At the r²SCAN+rVV10 level, tetragonal PtTe (space group P4/nmm) shows a net magnetic moment of 0.00 μB per atom.